formula & space group & case & method & remark & result \\
\hline
Co$_6$N & P$\bar{3}$1m & - & GGA-PBEsol & - & bulk modulus K 236 GPa \\
Sn5SiP6 & Cm & - & SevenNet-0 (machine-learned potential) & doubtful: it includes the strain energy of another functional's geometry & heat of formation 0.02 eV atom⁻¹ \\
NbRuIrCo & Pmmm & - & r²SCAN & - & a-axis length 3.763 Å; lattice parameter b 3.792 Å; cell length c 3.855 Å; density ρ 13.44 g cm⁻³; average distance from each atom to its closest neighbor 2.671 Å \\
ZrTiPd2Si4 & P4mm & - & BLYP & - & density of states N(E) averaged over approximately E$_F$ ± 0.2 eV 0.666 states/eV per atom \\
GaAg$_3$ & Pm$\bar{3}$m & - & rev-vdW-DF2 & - & heat of formation 0.00 eV atom⁻¹ \\
PbCdSSe & R3m & - & GGA-PBEsol & - & Debye characteristic temperature from elastic data 214.7 K \\
Hf$_3$RuIn$_2$ & P4/mmm & - & GGA-PBEsol & - & product of resistivity and electron mean free path in the ab plane 13.43 10⁻¹⁶ Ω m²; (ρλ)_c 19.24 10⁻¹⁶ Ω m²; ν$_H$ 0.327; longitudinal sound speed in the polycrystalline material 3.936 km s⁻¹; shear sound speed (polycrystalline) 1.996 km s⁻¹; Debye characteristic temperature from elastic data 246.9 K \\
Ga2BiPO8 & Cmmm & - & GGA-PBEsol & - & heat of formation -1.55 eV atom⁻¹ \\
Ag$_2$CdZn$_3$AlGaS$_8$ & P1 & - & r²SCAN & - & reciprocal of the direction-averaged inverse hole effective mass 0.654 mₑ; highest Gamma-point phonon wavenumber of the calculated cell 442.0 cm⁻¹; energy of mixing ΔE$_{mix}$ (reference states: Ag$_2$CdZn$_3$Ga$_2$S$_8$ and Ag$_2$CdZn$_3$Al$_2$S$_8$, both in space group P1) 0.323 meV atom⁻¹ \\
CaRu$_2$As$_2$ & I4/mmm & - & r²SCAN & - & phonon-limited basal-plane resistivity at room temperature 27.72 μΩ cm; ρ$_c$ (phonon-limited, 300 K) 15.74 μΩ cm; EPC constant λ 0.269; electron mean free path λ (300 K) 9.795 nm \\
Ni$_2$AuCd & P4/mmm & uniaxially strained by +0.5% along [100] & HSE06 & - & V/N 14.3 Å3/atom \\
LaCrO4 & I41/a & - & GGA-PBEsol & - & density of states N(E) averaged over approximately E$_F$ ± 0.4 eV 0.395 states/eV per atom; spin polarization near E$_F$ 95.99 %; modulus of rigidity (Hill average) 43.26 GPa; isotropic Young's modulus in the Voigt–Reuss–Hill (VRH) scheme 117.3 GPa; highest Gamma-point phonon wavenumber of the calculated cell 821.3 cm⁻¹; maximum site-projected spin moment 0.775 μ_B \\
L10 AuCu & P4/mmm & uniaxially strained by +1% along [110] & HSE06 & - & density of states N(E) averaged over approximately E$_F$ ± 0.2 eV 0.224 states/eV per atom; average electron speed at the Fermi level 11.47 10⁵ m/s; elastic strain energy 0.589 meV atom⁻¹; uniaxial normal stress (compression negative) 1.252 GPa \\
SeF6 & Im-3m & at 8 GPa & LDA & - & calculated energy band gap 3.99 eV \\
Pt5Cu & P4/mmm & - & r²SCAN & - & (ρλ)_c 7.223 10⁻¹⁶ Ω m² \\
Sr3Fe2O5 & Immm & at 6 GPa & GGA-PBEsol & doubtful & wavenumber of the lowest-lying optical phonon at the Brillouin zone centre (negative if imaginary) 95.87 cm⁻¹ \\